Calculated properties

formula & space group & case & functional & remark & mean electron mass [m_e] \\
\hline
AlGaO$_{3}$ & #161 & +2.4% biaxial strain parallel to (0001) & WC & - & 0.32 \\
Ba4HfZrTi2O12 & I4/mmm & +0.5% biaxial strain in the (001) plane & PBEsol & - & 0.60 \\
WMoSe$_{4}$ & - & ultrathin sheet, biaxial strain ε$_{∥}$ = +2% & GFN1-xTB (tight binding) & - & 0.52 \\
Sc$_{3}$InBN$_{5}$ & #160 & - & PBEsol & - & 0.48 \\
Ga$_{4}$InN$_{5}$ & #166 & - & PBE+D3 & - & 0.23 \\
LaN$_{3}$O$_{6}$ & #160 & -1.2% biaxial strain parallel to (0001) & PBEsol & doubtful & 3.50 \\
SnGeSTe & R3m & +1.12% shear strain between [1-100] and [0001] & rev-vdW-DF2 & - & 0.22 \\
akimotoite (MgSiO$_{3}$) & - & at p = 2.5 GPa & PBEsol & - & 0.40 \\
h-BN & - & +2% [1$\bar{1}$00] uniaxial strain, lateral dimensions fixed & r2SCAN+rVV10 & - & 0.53 \\
YTiAl$_{2}$O$_{6}$ & #121 & - & r2SCAN & - & 1.20 \\
cubic perovskite KCdF$_{3}$ & - & - & RPBE & - & 0.44 \\
ZrCl$_{4}$ & #13 & - & r2SCAN & doubtful & 3.23 \\
In$_{2}$AlN$_{3}$ & #36 & -2.4% biaxial strain parallel to (100) & PBE & - & 0.13 \\
Ga$_{2}$S$_{2}$Te & #109 & +3.6% biaxial strain parallel to (001), zero out-of-plane strain & r2SCAN+D3(BJ) & doubtful & 0.51 \\
CdZn$_{2}$S$_{2}$Se & #156 & -1.2% biaxial strain parallel to (0001) & mBJ & - & 0.24 \\
CsPbBr$_{2}$I & #38 & - & PBEsol & - & 0.16 \\